Calculated properties

formula, symmetry, functional, calculated band gap [eV]
In4HgMgS8, F-43m, r2SCAN meta-GGA, 1.38